{"formula": "PuSbI6", "sg": "C2", "xc": "r²SCAN+rVV10", "site moments (Pu) [μB]": 4.92}
{"formula": "triclinic ZnTaO3F", "sg": "P-1", "case": "Eu_Zn defect, in the growth regime where the defect forms most readily", "xc": "r²SCAN with HSE06 band edges", "formation energy with Fermi level at valence band top (charge +2) [eV]": -2.77, "formation energy with Fermi level at valence band top (charge +1) [eV]": -1.92, "formation energy with Fermi level at valence band top (charge 0) [eV]": 1.80}
{"formula": "YCuTe2", "sg": "P3m1", "case": "interstitial Cu, in the growth that favours it most", "xc": "r²SCAN+rVV10 with HSE06 band edges", "formation energy with Fermi level at valence band top (charge +1) [eV]": 0.18, "formation energy with Fermi level at valence band top (charge 0) [eV]": 1.28}
{"formula": "monoclinic Cu2In2Te3S", "sg": "C2", "case": "Mg_Cu defect, in the growth regime where the defect forms most readily", "xc": "r²SCAN+rVV10 with HSE06 band edges", "formation energy with Fermi level in mid gap [eV]": 0.93}
{"formula": "orthorhombic Ba2MgBi2", "sg": "Cmc21", "case": "(100)-oriented surface, Ba2MgBi2-terminated, with Ba2MgBi2 beneath, from the bulk band edges", "xc": "r²SCAN+rVV10", "ionization energy [eV]": 3.7}
{"formula": "orthorhombic RbLiHfS3", "sg": "Cmcm", "case": "S_i defect", "xc": "r²SCAN with HSE06 band edges", "transition level above valence band (+2/+1) [eV]": 0.05, "transition level below conduction band (+2/+1) [eV]": 2.47, "transition level above valence band (-1/-2) [eV]": 2.45, "transition level below conduction band (-1/-2) [eV]": 0.06}
{"formula": "monoclinic Ba3Sn2P4", "sg": "P21/c", "case": "S_P defect, 4e site at (0.07, 0.68, 0.2), most favorable growth conditions for the defect", "xc": "r²SCAN+rVV10 with HSE06 band edges", "remark": "further charges may be stable", "formation energy with Fermi level in mid gap [eV]": 0.52}
{"formula": "monoclinic Lu2WO6", "sg": "P2/c", "case": "V_O defect, 4g position, fractional coordinates 0.35, 0.03, 0.07, growth environment where the defect forms most readily", "xc": "r²SCAN with HSE06 band edges", "remark": "further charges may be stable", "formation energy with Fermi level in mid gap [eV]": -0.42}
{"formula": "tetragonal GeF4", "sg": "I4/mmm", "xc": "r²SCAN+rVV10", "exfoliation energy [meV/Å²]": 21.1, "exfoliation energy [meV/atom]": 60, "layer ionisation energy [eV]": 11.23, "layer electron affinity [eV]": 5.51}
{"formula": "cubic Cs2GeCl6", "sg": "Fm-3m", "case": "Cl_i defect", "xc": "r²SCAN+rVV10 with HSE06 band edges", "zero phonon line (hole capture at charge -1) [eV]": 1.82, "relaxation energy (hole capture at charge -1) [eV]": 0.33, "emission peak if radiative (hole capture at charge -1) [eV]": 1.49, "emission width at 300 K (hole capture at charge -1) [eV]": 0.33}
{"formula": "MgBeSn2P4", "sg": "I-4", "case": "Mg vacancy, in the growth that favours it most", "xc": "r²SCAN with HSE06 band edges", "remark": "further charges may be stable", "formation energy with Fermi level in mid gap [eV]": 2.29}
{"formula": "andalusite (Al2SiO5)", "case": "(010)-oriented surface, terminated by AlO2 (out of AlO4), with a half-occupied layer of Si, 2 O (out of AlO4) and O beneath, from the bulk band edges", "xc": "HSE06", "electron affinity [eV]": 1.4}